Simulation summary

Task: estimate the DFT (r2SCAN) result for non-polar orthorhombic (Pbcn) HfO2 with Al on 6.25% of the cation sites and compensating vacancies on 1.56% of the O sites, with the dopants filling adjacent cation planes in turn, normal to the polar phase's c axis (stress-free, Hf30Al2O63 cell) (remark: not checked against measurements).
Answer: energy relative to the polar Pca21 phase 13.8 meV per formula unit

Q: What does DFT (LDA) give for the non-polar Pbcn phase of Hf0.5Zr0.5O2 with 12.5% of the cations replaced by Sc and 12.5% by Ta (stress-free, one quasi-random Hf12Zr12Sc4Ta4O64 cell) (remark: not checked against measurements)?
A: The energy relative to the polar Pca21 phase is 111.8 meV per formula unit.

Task: estimate the DFT-PBEsol result for monoclinic P21/c Hf0.5Zr0.5O2 with 3.12% Ge substitution on the cation sublattice and 3.12% uncompensated vacancies on the O sublattice (stress-free, one quasi-random Zr16Hf15GeO62 cell) (remark: not checked against measurements).
Answer: energy relative to the polar Pca21 phase -54.5 meV per formula unit

Q: What does HSE06 on r2SCAN+rVV10 geometries give for Ni-doped antipolar orthorhombic Pbca HfO2 with 3.12% Ni on the cation sites and 1.56% charge-compensating O vacancies on the O sites (stress-free, one quasi-random Hf31NiO63 cell) (remark: not checked against measurements)?
A: The energy relative to the polar Pca21 phase is -5.3 meV per formula unit.